First-principles data

* orthorhombic PZO, +3% (001) biaxial strain: DD-PBE0 calculated band gap 4.07 eV
* trigonal CoAs<sub>2</sub>O<sub>6</sub> (P-31m): PBEsol+DMFT calculated band gap 2.44 eV
* trigonal Ce<sub>2</sub>HfO<sub>6</sub> (P-3m1), -2% uniaxial deformation along [0001]: B3LYP calculated band gap 3.45 eV
* A-lanthana: PBE0@PBE calculated band gap 6.44 eV [experimental value: band gap 5.4 eV]
* γ-molybdenum monocarbide (P-6m2), +2% uniaxial deformation along [1-100]: HSE06 calculated band gap 0.00 eV [experimental value: unstrained MoC (NaCl type, Fm-3m): band gap 0 eV (a metal, no gap)]
* tetragonal Pb<sub>2</sub>ZrSnO<sub>6</sub> (P4/mmm): TASK calculated band gap 3.73 eV
* cubic Ta<sub>6</sub>PdPt (Pm-3), uniaxial [111] strain of +1.6%, laterally clamped: PBEsol+DMFT calculated band gap 0.00 eV
* cubic Ca<sub>6</sub>Cd<sub>2</sub>N (Fm-3m), +1% (111) biaxial strain: PBEsol+D3(BJ) calculated band gap 0.00 eV
* orthorhombic HfZr<sub>2</sub>N (Cmmm): LDA calculated band gap 0.00 eV
* cubic Re<sub>7</sub>Fe (Fm-3m), in the Mn<sub>7</sub>Fe lattice: LDA (VWN) calculated band gap 0.00 eV
* tetragonal Cs<sub>2</sub>SrF<sub>4</sub> (I4/mmm): r²SCAN+D4 calculated band gap 6.49 eV
* tetragonal PtZn<sub>8</sub> (I4/mmm), in the PtAu<sub>8</sub> lattice: LDA calculated band gap 0.00 eV
* Sc8Mn3SnN2 (Amm2): r2SCAN calculated band gap 0.00 eV
* tetragonal W<sub>3</sub>FeCo<sub>4</sub> (I4/mmm): PBEsol calculated band gap 0.00 eV
* Hf4Zr2CoBi2 (Amm2): HSE06 calculated band gap 0.00 eV
* trigonal Ti<sub>3</sub>CoPt<sub>2</sub>Si<sub>3</sub> (P3m1): OFR2 calculated band gap 0.00 eV
* trigonal ReZr<sub>2</sub>S<sub>2</sub>Se<sub>4</sub> (P3m1): rev-vdW-DF2 calculated band gap 0.00 eV
* monoclinic CrRu<sub>2</sub>Rh<sub>6</sub> (C2/m): LDA calculated band gap 0.00 eV
* hexagonal Sc<sub>2</sub>Al (P6<sub>3</sub>/mmc), under biaxial strain of +1% in the (10-10) plane, other dimensions fixed: r2SCAN calculated band gap 0.00 eV
* 2H-tantalum disulfide, +1% (0001) biaxial strain: r²SCAN+D3(BJ)-ATM calculated band gap 0.00 eV
* monoclinic C<sub>4</sub>H<sub>10</sub>N<sub>4</sub>S<sub>2</sub> (P2<sub>1</sub>/c): DSH calculated band gap 6.30 eV
* monoclinic Ge<sub>2</sub>Te<sub>5</sub> (C2/m): BLYP calculated band gap 0.40 eV
* Mg2Zn5O7 (Imm2), Imm2 order with 43% unlike pairs: HSE06 calculated band gap 2.88 eV
* trigonal Cu<sub>2</sub>Ga<sub>2</sub>Sn (P-3m1), in the Rh<sub>2</sub>Ga<sub>2</sub>Sn lattice: LDA calculated band gap 0.00 eV